Calculated properties

Ni2Cu5Al (space group Pbam), neutral Cu vacancy (site 3 of 3), 32-atom cell by HSEsol => density of states N(E) averaged over approximately EF ± 0.4 eV 0.234 states/eV per atom
Ti3Co2Al3 (space group P-62m), (10-10) surface, 17.4 Å film by WC (remark: doubtful: it includes the strain energy of another functional's geometry) => surface energy 2.7 J/m^2
Ga₂Al₂B₂AsP₅ (space group C2, no. 5) by PBEsol (remark: doubtful: it relaxed to a cell whose proportions differ from the given one's by over 8%) => E_f -0.2 eV atom⁻¹
LiTlHgTe₂ (space group C2/m, no. 12), (001) surface plane, d_slab = 9.1 Å by r²SCAN+SOC => electron affinity χ 3.5 eV